Calculated properties

Crystal; Symmetry; Theory; Result
tetragonal ordered Ba₀.₈Ca₀.₂Te; I4/mmm, no. 139; PBEsol; "direction-averaged hole mass mh (harmonic mean) 0.373 m₀; Voigt–Reuss–Hill shear modulus 18.47 GPa; E_VRH 46.71 GPa; elastic stiffness c11 56.21 GPa; elastic stiffness c12 32.95 GPa"
orthorhombic ordered Ta₀.₅Nb₀.₅Pd₂; Pmmm, no. 47; HSE06; calculated band gap Eg 0.00 eV